According to PET-MAD-S 1.6 (machine-learned potential), VRuPtPd in Pmmm, orthorhombic (on the lattice of TaRuPtPd) (remark: without LO-TO splitting) has an ω_max(Γ) of 197 cm^-1. According to PBEsol, In4NSbPAs in Cm, monoclinic (+1.5% uniaxial strain along [010], other dimensions held) (remark: without LO-TO splitting) has an ω_max(Γ) of 484 cm^-1. At the LDA level, Zr4PdAu in I422 (remark: without LO-TO splitting) shows an ω_max(Γ) of 246 cm^-1. At the PBEsol level, Ag9Li in P4/mmm, tetragonal (remark: without LO-TO splitting) shows an ω_max(Γ) of 352 cm^-1. At the PET-OMat-S (machine-learned potential) level, Co3CdN in Pm-3m, cubic (remark: without LO-TO splitting) shows an ω_max(Γ) of 507 cm^-1. According to LDA, SnNiSb in F-43m, cubic (remark: without LO-TO splitting) has an ω_max(Γ) of 142 cm^-1. At the r2SCAN level, Sn6SiO8 in F-43m, cubic (+3.38% shear strain between [110] and [001]) (remark: without LO-TO splitting) shows an ω_max(Γ) of 889 cm^-1. At the HSE06 level, MgSc2Pd3 in P4/mmm, tetragonal (+1.2% uniaxial strain along [110]) (remark: without LO-TO splitting) shows an ω_max(Γ) of 278 cm^-1.